First-principles data

GGA-PBE predicts that the (100) surface of D022 VPt3 (I4/mmm) (7.7 Å film) has a theoretical band gap of 0.00 eV.
GGA-PBE predicts that monoclinic In2Mg3SiO8 (Cm) has a ΔHf of -2.28 eV/atom.